DFT results

The point defect Va_Cu[0] (next to 3 Co and 9 Cu) in CoCu2Ni (P3m1) (36-atom supercell) was studied in GGA-PBEsol, where its average DOS within approximately ±0.4 eV of the Fermi level equals 0.888 states/eV per atom, its spin polarization near the Fermi level equals -56.53 %, its M_tot per cell equals 19.95 Bohr magnetons and its largest local spin magnetic moment μ_spin equals 1.712 Bohr magnetons. Within r²SCAN, the point defect Te_As (site 4 of 5) in AlAs5Ga5P (Cm) (sublattice concentration 1/20) is found to have a lattice constant a of 17.43 angstrom, a lattice constant b of 4.001 angstrom, a c-axis length of 8.018 angstrom, an average distance from the dopant site to its 4 nearest neighbors of 2.681 angstrom and a change in cell volume per atom of 1.497 %. NaHfZr2O6 (Cm) was studied in GGA-PBEsol, where its average DOS within approximately ±0.4 eV of the Fermi level equals 0.312 states/eV per atom. A (110) film of Ru3Ir2NiAl2 (about 8 Å thick (on the ordered crystal's own axes), with Ga for the outermost Al) was studied in GGA-PBEsol, where its average DOS within approximately ±0.2 eV of the Fermi level equals 1.034 states/eV per atom. The point defect As_Si in BaRh4Si4 (I4/m) (sublattice concentration 1/12) was studied in SevenNet-l3i5 (machine-learned potential), where its energy of substitution equals 0.72 eV. an ordered In0.5Al0.5As(11-20) slab (P3m1) (16.6 Å slab) was studied in GGA-PBEsol, where its ionization potential equals 4.98 eV. Within r2SCAN+D3(BJ), the point defect Br_S (site 1 of 4) in ordered Hf0.5Zr0.5NbS4 (C2/m) (sublattice concentration 1/16) is found to have an energy of substitution of -0.65 eV. Within LDA, Al6Co6Li6Nb4TaV (P1) (remark: doubtful: it includes the strain energy of another functional's geometry) is found to have a ΔEf of -0.21 eV/atom. Within r²SCAN, Nb5Ni9Ti (Cm) is found to have an average DOS within approximately ±0.4 eV of the Fermi level of 0.929 states/eV per atom and a ΔH_mix relative to Ti2Ni3 (C2/m) and Nb2Ni3 (C2/m) of 0.934 meV/atom. Within MACE-MPA-0 (machine-learned potential), YSc2N3 (P21/m) is found to have a minimum optical phonon frequency ω_min at the Γ point (imaginary modes negative) of 140.0 cm-1. Cr5Ta (Cmmm) was studied in GGA-PBEsol, where its lattice constant a equals 4.136 angstrom, its lattice constant b equals 12.23 angstrom, its c-axis length equals 2.911 angstrom, its ρ_calc equals 9.941 g/cm3, its mean nearest-neighbour distance equals 2.436 angstrom and its average bond length from Cr to its 8 closest atoms equals 2.509 angstrom. The point defect Se_Sb[0] in beta-KP2SbSe6 (40-atom cell, chemical potentials of the pure elements) was studied in r2SCAN+D3(BJ) (remark: doubtful: it includes the strain energy of another functional's geometry), where its defect formation enthalpy ΔHf equals 1.86 eV. Ge2Ni2Zr (P4/nmm) was studied in HSE06, where its average DOS within approximately ±0.2 eV of the Fermi level equals 0.313 states/eV per atom. Within MACE-MPA-0 (machine-learned potential), ordered MnAu5Al0.5In0.5 (I4/mmm) is found to have a ΘD (elastic) of 126.9 K. Within r²SCAN, Ge substituting for Al in CaAlB3O7 (Cmme) (1 in 4) is found to have a calculated maximum bandgap in the neighbourhood of the Fermi energy of 3.644 eV and a calculated ε(lowest unoccupied) − ε(highest occupied) of 0.687 eV. The (11-20) surface of MgCo4Ga3 (R-3m) (10.1 Å film) was studied in r²SCAN, where its vacuum work function equals 4.62 eV.